At the r²SCAN level, orthorhombic SrAg2Zn [Pnma] shows a ρλ figure of merit along the worst transport axis of 23.1 ×10⁻¹⁶ Ω m².